First-principles data

compound; space group; case; method; result
Pd5Ag; -; thin film exposing the (010) face, approx. thickness 12 Å, Au instead of the outermost Pd; PBEsol; density of states within about 0.2 eV of the Fermi level 1.081 states/eV per atom
Hf2ZrVSe8; P2/m; -; vdW-DF; "density of states within about 0.4 eV of the Fermi level 0.342 states/eV per atom; spin polarisation near the Fermi level 66.61 %; largest spin moment on one atom 1.378 μB"